{"compound": "C on O's site with added H near the interface of amorphous Al2O3 on amorphous InGaZnO4", "system": "6.3 Å into the amorphous InGaZnO4 from interface 2", "method": "HISS", "remark": "one site in one model; one charge is only metastable; the passivant doesn't stay bonded at the defect; the defect moves or rebonds away from this site; includes a wider rearrangement of the stack; an unsure charge correction; its depth differs with its charge; the same calculation in HSE06 missed its lab check", "ε(+7/+5) − E_VBM, a-InGaZnO₄ [eV]": 5.48}
{"compound": "substitutional C on an O site near the amorphous SiO₂/amorphous InGaZnO₄ interface", "system": "at a depth of 1.2 Å in amorphous SiO₂ from interface 1", "method": "DFT-HSE06", "remark": "one site in one model; a metastable level; a nearby site is lower; a lower state of another sort isn't counted; includes a wider rearrangement of the stack; this method missed its lab check", "ε(+3/+2) − E_VBM, a-InGaZnO₄ [eV]": 0.94}